r²SCAN+D4 gives Li4TiS4 (P63mc, #186) a calculated energy band gap of 2.49 eV.
DFT-HSE06 predicts that As2TeSeS (P1, #1) has a calculated minimum direct energy gap of 1.06 eV.
r²SCAN+D4 predicts that Y(OH)Se (P63mc, #186) has a mass density of 4.79 g/cc.
PBE with spin-orbit coupling, self-consistent predicts that MnOsF7 (P3m1, #156) has a self-consistent PBE magnetocrystalline anisotropy constant K of 19.43 MJ/m³ and a magnetic anisotropy energy (MAE) per magnetic atom from self-consistent PBE calculations of 8.884 meV.